DFT results

compound; case; functional; remark; electronic DOS in a window of about ±0.2 eV centered on the Fermi energy [states/eV per atom]
B32 NaTl(001) surface; 5.6 Å film; AM05; doubtful; 0.735